DFT results

Fm-3m LiF(100) on F-43m CdSe(100) was studied in r2SCAN+rVV10, where its separation work equals 0.292 J/m^2, its minimum distance across the interface d$_{min}$ equals 2.51 angstrom and its interfacial dipole energy equals -0.934 eV.
Within r2SCAN+rVV10 with HSE06 band edges, a film of Pm$\bar{3}$m YB$_6$(110) on Fm$\bar{3}$m MgO(100) (remark: this method failed a lab check: a barrier's change between two metals on one substrate) is found to have an n-type SBH of 2.22 eV and a p-type SBH of 4.47 eV.
the Fm$\bar{3}$m PbTe(100)/F$\bar{4}$3m InSb(100) heterojunction was studied in r2SCAN+rVV10 with HSE06 band edges, where its VBO (PbTe − InSb) equals -0.478 eV.
Within r2SCAN+rVV10, P2$_1$/c La$_2$Si$_2$O$_7$(011) on a F$\bar{4}$3m AlP(110) substrate is found to have a separation work of 1.20 J/m^2, a minimum distance across the interface d$_{min}$ of 1.82 angstrom and an interfacial dipole energy of -3.36 eV.
Ga(010)/antimonene monolayer was studied in r2SCAN+rVV10 (remark: the sheet didn't stay whole), where its unrelaxed work of separation W$_{sep}$ equals 1.13 J/m^2, its sheet-to-surface distance equals 2.46 angstrom, its work function Φ of the contact equals 4.81 eV and its vacuum level change (sheet-covered minus bare surface) equals -0.543 eV.
Within r2SCAN+rVV10 with HSE06 band edges, a film of Fm$\bar{3}$m Th(100) on Fd$\bar{3}$m C(100) (remark: this method failed a lab check: a barrier's change between two metals on one substrate) is found to have an n-type SBH of 4.14 eV and a p-type SBH of 1.17 eV.
Within r2SCAN+rVV10 with HSE06 band edges, Fm-3m LiCl(100) on R-3m CuAlO2(01-12) is found to have a VBO (LiCl − CuAlO$_2$) of -2.19 eV and a CBO (LiCl − CuAlO$_2$) of 2.21 eV.
Within r2SCAN+rVV10, Fm$\bar{3}$m LaBi(100) on a Fm$\bar{3}$m Li$_2$Te(110) substrate is found to have a minimum distance across the interface d$_{min}$ of 2.85 angstrom and an interfacial dipole energy of 0.306 eV.
P6$_3$/mmc Mg(0001) on a P6/mmm YSi$_2$(10$\bar{1}$0) substrate, coincidence cell 2 was studied in r2SCAN+rVV10, where its separation work equals 1.64 J/m^2, its minimum distance across the interface d$_{min}$ equals 2.64 angstrom and its Φ(Mg) − Φ(YSi$_2$) equals -0.722 eV.
the F$\bar{4}$3m VFeSb(110)/F$\bar{4}$3m InSb(110) heterojunction was studied in r2SCAN+rVV10 with HSE06 band edges, where its VBO (VFeSb − InSb) equals -0.383 eV and its CBO (VFeSb − InSb) equals 0.973 eV.
Within r2SCAN with hybrid band edges, AlBN$_2$ on GaN (remark: a learned potential made the glass) is found to have a VBO (barrier for holes) of -0.473 eV.
Within r²SCAN, Ti4Ni2O (R3m) is found to have a bulk modulus of 175 GPa.